Simulation summary

With PET-OMat-S (machine-learned potential), we obtain for a 2D slab of Br5Cd4Cl2I (remark: doubtful: the cell and its end members may not have kept one structure) an enthalpy of mixing from the two-dimensional end members Cd2I3Cl and Cd2Br3Cl of the same structure type of 1.008 meV/atom.